Calculated properties

trigonal BiAuTe in P3m1
functional: r²SCAN+rVV10
nearest neighbours (Au–Te): 2.86 Å
nearest neighbours (Bi–Au): 2.87 Å

orthorhombic La3C2I3 in C2221
functional: r²SCAN+rVV10
nearest neighbours (C–C): 1.39 Å
nearest neighbours (La–C): 2.36 Å
nearest neighbours (La–I): 3.25 Å

MgIrPdAl in F-43m
functional: r²SCAN
nearest neighbours (Ir–Al): 2.65 Å
nearest neighbours (Mg–Ir): 2.65 Å
nearest neighbours (Mg–Pd): 2.65 Å

orthorhombic MgAlB4 in Immm
functional: r²SCAN
nearest neighbours (B–B): 1.75 Å
nearest neighbours (Al–B): 2.41 Å
nearest neighbours (Mg–B): 2.42 Å

rhombohedral SrCu2Al in R3m
functional: r²SCAN
nearest neighbours (Cu–Cu): 2.46 Å
nearest neighbours (Cu–Al): 2.49 Å
nearest neighbours (Sr–Cu): 3.14 Å

orthorhombic BaDy2MnO5 in Pnma
functional: r²SCAN+U
nearest neighbours (Mn–O): 2.02 Å
nearest neighbours (Dy–O): 2.28 Å
nearest neighbours (Ba–O): 2.75 Å

Co2Pt2GeSi in P4mm
functional: r²SCAN
nearest neighbours (Co–Si): 2.28 Å
nearest neighbours (Pt–Si): 2.35 Å
nearest neighbours (Co–Ge): 2.38 Å
nearest neighbours (Pt–Ge): 2.47 Å

cubic Ca3Cu4Al4 in I-43m
functional: r²SCAN
nearest neighbours (Cu–Al): 2.38 Å
nearest neighbours (Ca–Cu): 3.12 Å